r2SCAN+rVV10 run on hydroxylated monoclinic HfO2(-111), with 2.3 terminal OH and 2.3 bridging OH per nm², C atom (bonded to 4 C; one of 2 alike) of intact adsorbed 2,2,6,6-tetramethyl-3,5-heptanedione (enol), coverage 0.57 per nm² (remark: at best metastable, as a reacted form is lower) finished: shortest bond length C-C = 1.52 Å, longest bond length C-C = 1.54 Å, height above the adsorbate-free surface's top heavy atom = 2.6 Å
r2SCAN+rVV10 run on bare (001) surface of C54-TiSi2, C atom (bonded to 2 C and 2 Co) of intact adsorbed dicobalt hexacarbonyl tert-butylacetylene, adsorbed at an areal density of 0.64/nm² (remark: the thin slab distorts; the surface is metastable, as it has a lower form; partly dissociated, with a bond stretched by over 18%) finished: shortest bond length C-C = 1.35 Å, longest bond length C-C = 1.51 Å, shortest bond length C-Co = 2.03 Å, longest bond length C-Co = 2.08 Å, height above the adsorbate-free surface's top heavy atom = 3.3 Å
r2SCAN+rVV10 run on surface-hydroxylated (0001) α-Al2O3 (areal density of bridging OH = 15.3 nm⁻²), C atom (in a molecule with no bond to the surface; bonded to 4 C) of intact adsorbed dicobalt hexacarbonyl tert-butylacetylene, adsorbed at an areal density of 0.73/nm² finished: shortest bond length C-C = 1.50 Å, longest bond length C-C = 1.54 Å, height above the adsorbate-free surface's top heavy atom = 4.2 Å
r2SCAN+rVV10 run on Pt(111) surface with a 1/4 ML (2×2) oxygen overlayer in fcc hollow sites, C atom (in C9H15Pt; bonded to 3 C and Pt) of the adsorbed product of the step Pt(MeCp)Me3 → C9H15Pt* + H* (Pt(MeCp)Me3 dissociates at a C-H bond of the ring's methyl), adsorbed at an areal density of 0.94/nm² (remark: the program warned about the relaxation's electronic state; the product may have lower forms) finished: shortest bond length C-C = 1.42 Å, longest bond length C-C = 1.48 Å, bond length C-Pt = 2.39 Å, height above the adsorbate-free surface's top heavy atom = 1.3 Å
r2SCAN+rVV10 run on uncovered (111) face of copper, C atom (bonded to 4 C) of intact adsorbed dicobalt hexacarbonyl tert-butylacetylene, adsorbed at an areal density of 0.67/nm² (remark: partly dissociated, with a bond stretched by over 18%) finished: shortest bond length C-C = 1.53 Å, longest bond length C-C = 1.56 Å, height above the adsorbate-free surface's top heavy atom = 3.2 Å
r2SCAN+rVV10 run on uncovered (111) face of aluminum, C atom (in C12H10Co2O6; bonded to 2 C and 2 Co) of reacted dicobalt hexacarbonyl tert-butylacetylene (rearranged), adsorbed at an areal density of 0.91/nm² (remark: other products may be lower) finished: shortest bond length C-C = 1.32 Å, longest bond length C-C = 1.50 Å, bond length C-Co = 1.99 Å, height above the adsorbate-free surface's top heavy atom = 4.9 Å